| compound | symmetry | system | functional | remark | result |
|---|---|---|---|---|---|
| tetragonal AgCd2AlS4 | No. 121 | - | GGA-PBEsol | doubtful | orientationally averaged electronic relative permittivity εr,∞ 6.197; zero-frequency electronic refractive index (directional average) 2.489 |
| AlIn2Si3C3N3 | P31m | - | PBE0 | - | formation energy referenced to the P3m1 phases of AlSiCN and InSiCN -11.53 meV atom⁻¹ |
| monoclinic Sr2Ru3O8 | No. 12 | neutral vacancy on the ruthenium sublattice (V_Ru) (site 1 of 2), 26-site supercell, all Δμ = 0 relative to the elemental phases | GGA-PBEsol | doubtful | E_f 2.23 eV |
| rhombohedral Sc4Pt2AuAg | No. 166 | - | MACE-MPA-0 (machine-learned potential) | - | bulk modulus 100 GPa |
| orthorhombic TiMo6 | No. 69 | (100) surface, 7.8 Å thick film | DFT-LDA | - | mean density of states in a window of roughly ±0.2 eV centred on EF 0.992 states/eV per atom |
| triclinic FeSi4As3P | No. 1 | - | HSE06 hybrid DFT | - | calculated band-gap energy 1.69 eV |
| orthorhombic V2FePt5 | No. 65 | - | GGA-PBEsol | doubtful | V/N 14.0 A^3/atom |
| tetragonal Cr3Mn4 | No. 139 | - | GGA-PBEsol | without LO-TO splitting | highest-frequency Γ mode without LO–TO splitting 316 1/cm |
| TaCo5 | Cmmm | - | GGA-PBEsol | - | magnetic moment per atom 0.78 μB/atom |
| rhombohedral Zr2TiVN4 | No. 160 | iron dopant on a vanadium site (Fe_V), 1-in-4 replacement | r2SCAN meta-GGA | doubtful: the cells may be in different spin or electronic states, so their differences needn't come from the stated change | lattice parameter along the a axis 3.150 Å; c-axis length 30.08 Å; ⟨d⟩ from the doped site to its 6 NNs 2.206 Å; atomic volume change ΔΩ/Ω0 2.043 % |
| Ta2NbW13 | Amm2 | - | SG4 | doubtful: it includes the strain energy of another functional's geometry | E_form -0.06 eV per atom |
| Rb2ThCl2I4 | C2/m | neutral Th vacancy, 36-atom cell | HSE06 hybrid DFT | - | mean radial displacement of the defect's first coordination shell (positive outward) -2.544 Å; maximum host-atom displacement 3.270 Å |
| trigonal CoPbO6At | No. 149 | - | HSE06 hybrid DFT | - | calculated HOMO-LUMO energy gap ΔEHL 1.232 eV |
| rhombohedral K2SrSnBr6 | No. 146 | - | r2SCAN meta-GGA | - | lattice parameter along the a axis 8.034 Å; c-axis length 20.38 Å |
| orthorhombic ZrTi2GeO8 | No. 35 | (010) surface, 9.9 Å thick film | r2SCAN meta-GGA | - | ionization potential (IP) 7.34 eV |
| tetragonal CdHg2SeTe2 | No. 119 | - | HISS | - | calculated maximum bandgap in the neighbourhood of the Fermi energy 0.695 eV; calculated HOMO-LUMO energy gap ΔEHL 0.695 eV |